{"compound": "intermetallic Ti₂WAl₂", "space_group": "C2/m", "method": "PET-OMat-S (machine-learned potential)", "polycrystalline shear modulus in the Voigt-Reuss-Hill approximation [GPa]": 61.16, "Hill-averaged Young's modulus [GPa]": 159.1, "Poisson's ratio from the Hill-averaged bulk and shear moduli": 0.301, "v_L (polycrystal) [km s⁻¹]": 5.587, "polycrystalline transverse sound velocity [km s⁻¹]": 2.983, "Debye temperature from elastic constants [K]": 392.8}
{"compound": "intermetallic NbMo", "space_group": "R3̄m", "method": "PET-OMAD-S (machine-learned potential)", "polycrystalline shear modulus in the Voigt-Reuss-Hill approximation [GPa]": 42.38, "Hill-averaged Young's modulus [GPa]": 118.7, "relative total energy (Imm2 phase taken as zero) [meV per atom]": 373.5, "Poisson's ratio from the Hill-averaged bulk and shear moduli": 0.401, "v_L (polycrystal) [km s⁻¹]": 5.234, "polycrystalline transverse sound velocity [km s⁻¹]": 2.132}